DFT results

Compound	Symmetry	Case	Theory	Remark	Lowest eigenvalue of the elastic dipole tensor in charge state -1, with the Fermi level at the VBM (positive for lattice expansion) [eV]	Second-largest principal value of the elastic dipole tensor Pij at q = -1 with the Fermi level at the valence band edge (positive sign for expansion) [eV]	P_max(q = -1, EF = E_VBM), largest eigenvalue of the elastic dipole tensor (positive = expansion) [eV]
4H-carborundum	P6₃mc	P–O defect pair (P_{Si}–Oᵢ), ground-state structure at each charge state q	DD-r2SCAN	not checked against measurements	7.4	9.9	14.2